Calculations on SnSe₂O₆ in Pa3̄, cubic with mBJ yield a calculated bandgap of 4.28 eV.